Calculated properties

Ru_2/C54-TiSi$_2$(001) (bare), energetically lowest form found, including reactive binding to the surface
functional: RPBE
remark: the same calculation in r2SCAN+rVV10 missed its lab check; it reacts with the surface, and a lower structure may well be missing; the thin slab distorts; the surface is metastable, as it has a lower form
energy per atom relative to the bulk metal: -1.10 eV
binding energy per atom against free atoms (positive if bound): 7.08 eV